According to r²SCAN, substitutional As solute on the N site at the (0001) deformation fault (I2) in hexagonal gallium nitride (GaN) (P6<sub>3</sub>mc, no. 186) (charge 0) has a Q<sub>Bader</sub>(As), site nearest the fault plane of -1.00 e, a nearest-neighbor distance of As on the site nearest the fault plane of 2.249 Å, a QTAIM charge of As at a site remote from the fault of -1.02 e, an As nearest-neighbour distance far from the fault plane of 2.251 Å and a relaxation volume Ω<sub>rel</sub> in the bulk-like region distant from the fault of 17.3 Å³.
At the r2SCAN+rVV10 level, Cl-for-O substitution in a freestanding monolayer of SnO (remark: the same atoms are lower as another defect; a lower bound, as the guest's own compounds aren't counted; not checked against measurements) shows a ΔE<sub>f</sub>, neutral charge state, Sn-rich, Cl supplied by Cl<sub>2</sub> gas of 0.26 eV and a ΔE<sub>f</sub>, neutral charge state, O-rich, Cl supplied by Cl<sub>2</sub> gas of 2.89 eV.
According to rev-vdW-DF2//r2SCAN+rVV10, the reaction HfCp(NMe2)3 → Hf(C5H5)(NMe2)2* + NMe2* (HfCp(NMe2)3 = (cyclopentadienyl)tris(dimethylamido)hafnium) at a full inhibitor layer of diethyl sulfide (bound by Et2S → C2H5S* + C2H5*; 2.7 per nm²) on bare W(110) surface (1.48 nm² cell) (remark: not checked against measurements; a product has no bond to the surface, and might desorb; the inhibitors move aside, over an unknown barrier) has a reaction energy from the separated reactants to the adsorbed products of 1.39 eV.
At the r2SCAN + T-matrix and Boltzmann transport level, an As-on-O substitution in zinc oxide (ZnO) (charge -1, no free-carrier scattering, 1e20 defects/cm³) (remark: this method missed its lab check on dopants that give free carriers; the defect's scattering is probably a little low; the longest shear waves are probably too slow) shows a defect contribution to the mean phonon scattering rate at 0.5 THz of 0.074 ns⁻¹ and a defect contribution to the mean phonon scattering rate at 1 THz of 1.7 ns⁻¹.